Calculated properties

We ran PET-OMat-S+D3(BJ) (machine-learned potential) on AlB4N5 (space group R3m) and found that its Voigt–Reuss–Hill shear modulus is 258.9 GPa, its Young's modulus E in the Hill approximation is 610.8 GPa, its c11 is 693.7 GPa, its c12 is 146.6 GPa, its c13 is 73.32 GPa and its c33 is 891.9 GPa.